Computed values

optB88-vdW//rev-vdW-DF2 gives H2* dissociation to 2 H* on CoSi2(111) (Si-terminated, 9.9 Cl/nm² precoverage) (1.12 nm² cell) (remark: the same calculation in rev-vdW-DF2 missed its lab check on clean surfaces' barriers; the surface itself rearranges; the layer rearranges into a lower form than its reference; the layer has a lower arrangement that the search missed; the barrier may be too high, as the path starts above the reactants' lowest state; counts from the reactant's rearranged layer; the top may be too high, as its layer is in a higher form than the reactant's; may include a further rebuilding of the surface; DFT didn't follow the whole path) an activation energy (Ea) relative to the adsorbed reactant state of 1.60 eV.
rev-vdW-DF2 gives the surface step Ni(CO)(ads) → Ni(ads) + CO(ads) on Ni2Al3(10-11) with Al termination (remark: this method missed its lab check) an activation energy (Ea) relative to the adsorbed reactant state of 0.95 eV.